crystal, symmetry, system, method, result
InGaB3P5, "Cm, #8", -, PBE0, theoretical Eg (direct) 1.800 eV
wolframite-type magnesium tungsten oxide, -, +1.12% shear strain between [100] and [010], DFT (r2SCAN), mean NN distance 1.870 Å; smallest first-neighbour distance of oxygen 1.788 Å; largest O–ligand distance in the first coordination shell 2.156 Å